First-principles data

We ran r²SCAN with independent particles and HSE06's gap on zircon-type GeO4Th and found that its Abbe number is 50.2.
When O5TeW (space group P21, no. 4) (gap: HSE06, wavelength: 589, thickness: 500) is calculated with an independent-particle absorption spectrum (r²SCAN+rVV10, shifted to HSE06's gap), the Abbe number is 17.9.
When Ag3B6IO10 (space group R3m, no. 160) (gap: HSE06, wavelength: 532, thickness: 500) is calculated with an independent-particle absorption spectrum (r²SCAN, shifted to HSE06's gap), the Abbe number is 30.3.
When GaTiO3I (space group R-3) is calculated with an independent-particle absorption spectrum (r²SCAN, shifted to G0W0's gap), the Abbe number is 28.2, the polarization-dependent absorption edge shift is 0.02 eV, the theoretical maximum solar cell efficiency for a film 500 nm thick is 0.0 %, the linear absorption coefficient at a wavelength of 315 nm is 0.00 per μm, the 315 nm birefringence is 0.309 and the 315 nm refractive index is 2.09.